Simulation summary

Compound & Space group & Theory & Result \\
\hline
SiP & C2/m & HSE06 & magnetic moment per atom 0.0 Bohr magnetons per atom \\
Zn9Ir2Ru & I4/mmm & r2SCAN & ρ 10.99 g/cm^3; E_hull (compound itself excluded from the hull) 6 meV/atom; atomization energy per atom 3.05 eV atom⁻¹; electronic density of states at the Fermi level N(EF) 0.32 per eV per atom \\
Nb6Li5RbO12 & P-3 & r2SCAN & ρ 5.33 g/cm^3; E_hull (compound itself excluded from the hull) 65 meV/atom; atomization energy per atom 5.88 eV atom⁻¹ \\
In3BO3 & P6_3/m & r2SCAN & magnetic moment per atom 0.0 Bohr magnetons per atom \\